Simulation summary

At the HSE06-D3(BJ)//r2SCAN+rVV10 level, the etch step PF3(g) → F (on 1 Si) + PF2 (on 1 N and 1 Si) (PF3 breaking its P-F bond) on clean β-Si<sub>3</sub>N<sub>4</sub>(0001) surface (cell area 1.50 nm²) (remark: not checked against measurements; a barrierless path may exist; the path starts from an adduct; the saddle covers only a later part of the step; the saddle covers only part of the step; the surface is metastable, as it has a lower form) shows an E<sub>a</sub> (reverse) of 3.10 eV.
At the RPBE//r2SCAN+rVV10 level, the reaction BH3 → BH2* + H* (dissociative adsorption) on adsorbate-free Rh(111) (0.99 nm² supercell) (remark: r2SCAN+rVV10 missed its lab check on barriers; a higher saddle may lie on the way; a lower path may exist; its electronic state is in doubt; other bonds change too; r2SCAN+rVV10's magnetism here may be an artefact; the saddle covers only a later part of the step; the saddle covers only part of the step) shows an energy barrier of the reverse step of 0.17 eV.
At the HSE06-D3(BJ)//r2SCAN+rVV10 level, the reaction O-H* + ZrCp(NMe2)3 → O-Zr(NMe2)3* + CpH (first ligand exchange) on α-cristobalite SiO<sub>2</sub>(101) slab with 4.9 single Si–OH groups per square nanometer of surface (cell area 1.63 nm²) (remark: r2SCAN+rVV10 missed its lab check on barriers; a barrierless path may exist; a higher saddle may lie on the way; other bonds change too) shows a reverse activation energy relative to the adsorbed products of 1.36 eV.
According to HISS, a threefold-coordinated Si atom with one dangling bond and three Si neighbours, near the interface between HfSiO<sub>4</sub> and Si(001) (0.5 Å into the Si from interface 2, the lower (001) face of Si against HfSiO4, total charge +1, reaction: Si-H → bare Si + H in a nearby bond) (remark: one path at one site in one model; the same calculation in HSE06 missed its lab check) has an E<sub>TS</sub> − E<sub>FS</sub> of 0.66 eV.
At the r2SCAN+rVV10 level, silicon dangling bond with two Si neighbors and one O neighbor, near the interface between Si(001) and HfO<sub>2</sub> (0.4 Å into the Si from interface 1, the upper (001) face of Si against HfO2, total charge 0, reaction: Si• + NH3 → Si-NH2 + H) (remark: one path at one site in one model; the bonds that change differ from those named; the released atom ends up bonded, not free; the products have a lower arrangement; not checked against measurements) shows an E<sub>TS</sub> − E<sub>FS</sub> of 0.44 eV.
According to r2SCAN, oxygen vacancy near the HfO<sub>2</sub>/GaN(0001) interface (2.5 Å into the amorphous HfO2 from interface 1, the Ga face, (0001), of GaN against HfO2, total charge +1, reaction: H in the O vacancy → the vacancy + H on a nearby anion) (remark: one path at one site in one model; the end is hardly a minimum; not checked against measurements) has an E<sub>TS</sub> − E<sub>FS</sub> of 0.03 eV and an energy difference between final and initial states, E<sub>f</sub> − E<sub>i</sub> of 2.34 eV.
According to ωB97M-V//r2SCAN+rVV10, the reaction Ti(NMe2)4 → Ti(NMe2)3* + NMe2* (dissociative adsorption) on bare InAs(110) (1.57 nm² cell) (remark: r2SCAN+rVV10 missed its lab check on barriers; a higher saddle may lie on the way; the saddle covers only a later part of the step; the saddle covers only part of the step) has an energy barrier of the reverse step of 0.12 eV.
According to rev-vdW-DF2//r2SCAN+rVV10, the ligand transfer F* + B(OCH3)3 → OCH3* + BF(OCH3)2, which hands OCH3 to a top Hf atom (originally bonded to 5 F and 3 O) on fluorinated (-111)-oriented slab of monoclinic HfO<sub>2</sub> with 18.3 × 10¹⁴ fluorine atoms per cm² (1.31 nm² supercell) (remark: r2SCAN+rVV10 missed its lab check on barriers; a higher saddle may lie on the way; other bonds change too; the barrier may be largely the molecule's release from another site; the starting site has a lower form; the surface is metastable, as it has a lower form) has a reverse activation energy from the adsorbed products of 0.39 eV.
According to r2SCAN+rVV10, the reaction SiH4(g) → SiH3* + H* (dissociative adsorption) at the two atoms of one dimer (bare As and bare As) on clean AlAs(001) c(4×4)β (middle dimer of its block, 1.28 nm² cell) (remark: this method missed its lab check on barriers; other bonds change too) has an E<sub>a</sub> (reverse) of 0.69 eV.
According to HISS, a Si dangling bond (backed by two C and one N) near the interface of nitrided SiO2 on 4H-SiC(11-20) (0.6 Å into the 4H-SiC from interface 1, total charge 0, reaction: Si• + H2O → Si-OH + H) (remark: one path at one site in one model; the bonds that change differ from those named; not checked against measurements) has an E<sub>TS</sub> − E<sub>FS</sub> of 1.16 eV.
At the r2SCAN+rVV10 level, the reaction O-InEt2* + H2O → O-InEt(OH)* + C2H6 (co-reactant's ligand exchange; following O-H* + InEt3 → O-InEt2* + C2H6; the grafted In is bonded to one O and two OH of the surface) on hydroxyl-terminated β-Ga<sub>2</sub>O<sub>3</sub>(010), 5.8 terminal OH and 5.8 bridging OH per nm² (1.37 nm² supercell) (remark: this method missed its lab check on barriers; a higher saddle may lie on the way; a lower path may exist; the saddle covers only a later part of the step; the saddle covers only part of the step) shows a reverse activation energy from the adsorbed products of 1.47 eV.
At the r2SCAN+rVV10 level, the etch step (*Ge)(*Si)(*SiI)GeI → (*Ge)(*Si)GeI2 + *Si (I moving from its neighbour; once the site has reacted with 1 I2) on clean, dimer-reconstructed Si<sub>0.5</sub>Ge<sub>0.5</sub>(100) with buckled dimers in a p(2×2) cell (cell area 1.22 nm²) (remark: this method missed its lab check on barriers; a higher saddle may lie on the way; one random arrangement of the alloy; other bonds change too; the product isn't quite the equation's; the saddle covers only a later part of the step; the saddle covers only part of the step) shows an E<sub>a</sub> (reverse) of 0.06 eV.
According to rev-vdW-DF2//r2SCAN+rVV10, the etch step (*Si)2SiBr2 + Br(g) → (*Si)SiBr3 + *Si• (Br• breaking the Si-Si back bond; once the site has reacted with 1 Br2) on Si(100)-(2×1) slab fully Br-capped at the dimers, one Br per dimer atom (1.18 nm² supercell) (remark: r2SCAN+rVV10 missed its lab check on barriers; includes the strain of a crowded layer; its electronic state is in doubt; one ligand starts as a bridge to another atom; other bonds change too; semilocal DFT tends to lower or remove radicals' barriers) has an E<sub>b</sub>,rev of 1.19 eV.
At the ωB97M-V//r2SCAN+rVV10 level, the etch step *TiBr3 + HBr(g) → *TiBr3-Br + H (on 1 O), where Br is shared with Ti (HBr splitting its H-Br bond; once the site has reacted with 3 HBr) on bare anatase TiO2(001) (1.28 nm² cell) (remark: not checked against measurements; a higher saddle may lie on the way; the product isn't quite the equation's; the saddle covers only a later part of the step; the saddle covers only part of the step; the surface is metastable, as it has a lower form) shows an E<sub>TS</sub> − E<sub>intermediate</sub> for the reverse step of 1.14 eV.
At the HISS level, the •Si≡O3 defect near the interface of SiO<sub>2</sub> on Si-strained Si<sub>0.75</sub>Ge<sub>0.25</sub>(110) (4.3 Å into the amorphous SiO2 from interface 2, total charge 0, reaction: Si-H + HCl → Si-Cl + H2) (remark: one path at one site in one model; an end point may not be fully relaxed; not checked against measurements) shows an E<sub>TS</sub> − E<sub>FS</sub> of 2.67 eV.
At the RPBE//r2SCAN+rVV10 level, the reaction O-H* + SiCl4 → O-SiCl3* + HCl (first ligand exchange) on hydroxylated C-type (bixbyite) In<sub>2</sub>O<sub>3</sub>(111) with 3.4 bridging OH per nm² (cell area 1.78 nm²) (remark: r2SCAN+rVV10 missed its lab check on barriers; a barrierless path may exist; a higher saddle may lie on the way; the saddle covers only a later part of the step; the saddle covers only part of the step) shows a reverse activation energy relative to the adsorbed products of 0.02 eV.